- MgAl2O4 (space group Fd-3m), spinel structure, in tension along [110], other stresses relaxed: DFT (r2SCAN) (remark: past the first instability in r2SCAN) Mg-O bond length (most elongated bond of this type) under a tensile strain of 17.5% 2.114 Å, Mg-O bond length (most elongated bond of this type) under a tensile strain of 20% 2.160 Å, Mg-O bond length (most elongated bond of this type) under a tensile strain of 22.5% 2.214 Å, Mg-O bond length (most elongated bond of this type) under a tensile strain of 25% 2.269 Å, Mg-O bond length (most elongated bond of this type) under a tensile strain of 27.5% 2.327 Å, Mg-O bond length (most elongated bond of this type) under a tensile strain of 30% 2.386 Å